PBEsol run on Pca2₁ HfO2, (101) film at -3% biaxial strain, uniform polarization reversal with the polar and spacer layers swapping roles (remark: the same calculation in r2SCAN+rVV10 missed its lab check; real films switch at far lower fields) finished: intrinsic coercive field from the maximum slope of the switching path, forward = 10.5 MV/cm, theoretical intrinsic coercivity from the steepest slope of the polarization-reversal path, backward = 10.5 MV/cm
r2SCAN run on polar orthorhombic (Pca21) ZrO2 with Sc on 6.25% of the cation sites and compensating vacancies on 1.56% of the O sites, (111) film at -2% biaxial strain, one quasi-random Zr30Sc2O63 cell, uniform polarization reversal with oxygen crossing the cation planes, through Pbcm (remark: the same calculation in r2SCAN+rVV10 missed its lab check; real films switch at far lower fields) finished: intrinsic coercive field from the maximum slope of the switching path, forward = 14.6 MV/cm, theoretical intrinsic coercivity from the steepest slope of the polarization-reversal path, backward = 14.1 MV/cm
LDA run on polar orthorhombic (Pca21) ZrO2 with Ge on 6.25% of the cation sites, with the dopants filling adjacent cation planes in turn, normal to the polar phase's c axis, stress-free, Zr30Ge2O64 cell, uniform polarization reversal with oxygen crossing the cation planes, through Pbcm (remark: the same calculation in r2SCAN+rVV10 missed its lab check; real films switch at far lower fields) finished: intrinsic coercive field from the maximum slope of the switching path, forward = 15.5 MV/cm, theoretical intrinsic coercivity from the steepest slope of the polarization-reversal path, backward = 15.4 MV/cm
LDA run on Al0.75Sc0.25N (wurtzite), Y content 16.7% of cation sites, (0001) film at -1% biaxial strain, one quasi-random Al28Sc12Y8N48 cell, uniform polarization reversal through the layered hexagonal structure (remark: the same calculation in r2SCAN+rVV10 missed its lab check; real films switch at far lower fields) finished: intrinsic coercive field from the maximum slope of the switching path, forward = 24.0 MV/cm, theoretical intrinsic coercivity from the steepest slope of the polarization-reversal path, backward = 23.7 MV/cm
r2SCAN run on Pca21-phase ZrO2 in which Si fills adjacent cation planes normal to b in turn, on 6.25% of the cation sites, stress-free, Zr30Si2O64 cell, uniform polarization reversal with oxygen crossing the cation planes, through Pbcm (remark: the same calculation in r2SCAN+rVV10 missed its lab check; real films switch at far lower fields) finished: intrinsic coercive field from the maximum slope of the switching path, forward = 21.9 MV/cm, theoretical intrinsic coercivity from the steepest slope of the polarization-reversal path, backward = 22.0 MV/cm
r2SCAN+rVV10 run on wurtzite-type Al0.75Sc0.25N containing Ge at 6.25% of cation sites and charge-balancing cation vacancies at 2.08% of cation sites, stress-free, one quasi-random Al32Sc12Ge3N48 cell, uniform polarization reversal through the layered hexagonal structure (remark: this method missed its lab check; real films switch at far lower fields) finished: intrinsic coercive field from the maximum slope of the switching path, forward = 19.1 MV/cm, theoretical intrinsic coercivity from the steepest slope of the polarization-reversal path, backward = 19.1 MV/cm
LDA run on Hf0.5Zr0.5O2:Mg (Pca2₁, 3.12% cation-site substitution, 1.56% of O sites vacant for charge balance), (111) film at 0% biaxial strain, one quasi-random Zr16Hf15MgO63 cell, uniform polarization reversal with the polar and spacer layers swapping roles (remark: the same calculation in r2SCAN+rVV10 missed its lab check; real films switch at far lower fields) finished: intrinsic coercive field from the maximum slope of the switching path, forward = 10.9 MV/cm, theoretical intrinsic coercivity from the steepest slope of the polarization-reversal path, backward = 10.1 MV/cm
r2SCAN run on AlN (wurtzite), B content 4.17% of cation sites, (0001) film at -2% biaxial strain, one quasi-random Al46B2N48 cell, uniform polarization reversal through the layered hexagonal structure (remark: the same calculation in r2SCAN+rVV10 missed its lab check; real films switch at far lower fields) finished: intrinsic coercive field from the maximum slope of the switching path, forward = 47.3 MV/cm, theoretical intrinsic coercivity from the steepest slope of the polarization-reversal path, backward = 47.2 MV/cm
LDA run on Al0.75Sc0.25N (wurtzite), Gd content 16.7% of cation sites, stress-free, one quasi-random Al28Sc12Gd8N48 cell, uniform polarization reversal through the layered hexagonal structure (remark: the same calculation in r2SCAN+rVV10 missed its lab check; real films switch at far lower fields) finished: intrinsic coercive field from the maximum slope of the switching path, forward = 12.1 MV/cm, theoretical intrinsic coercivity from the steepest slope of the polarization-reversal path, backward = 13.8 MV/cm
PBEsol run on GaN (wurtzite), Lu content 8.33% of cation sites, (0001) film at 0% biaxial strain, one quasi-random Ga44Lu4N48 cell, uniform polarization reversal through the layered hexagonal structure (remark: the same calculation in r2SCAN+rVV10 missed its lab check; real films switch at far lower fields) finished: intrinsic coercive field from the maximum slope of the switching path, forward = 39.3 MV/cm, theoretical intrinsic coercivity from the steepest slope of the polarization-reversal path, backward = 39.4 MV/cm
LDA run on Sc/Nb co-substituted Pca2₁ HfO2 (Sc on 12.5% of cation sites, Nb on 12.5% of cation sites), stress-free, one quasi-random Hf24Sc4Nb4O64 cell, uniform polarization reversal through the tetragonal structure (remark: the same calculation in r2SCAN+rVV10 missed its lab check; real films switch at far lower fields) finished: intrinsic coercive field from the maximum slope of the switching path, forward = 16.2 MV/cm, theoretical intrinsic coercivity from the steepest slope of the polarization-reversal path, backward = 17.6 MV/cm
r2SCAN+rVV10 run on wurtzite Al0.67Sc0.33N carrying Ca on the cation sublattice at 2.08% site occupancy and O on the anion sublattice at 2.08% site occupancy, stress-free, one quasi-random Al31Sc16CaN47O cell, uniform polarization reversal through the layered hexagonal structure (remark: this method missed its lab check; real films switch at far lower fields) finished: intrinsic coercive field from the maximum slope of the switching path, forward = 12.2 MV/cm, theoretical intrinsic coercivity from the steepest slope of the polarization-reversal path, backward = 12.4 MV/cm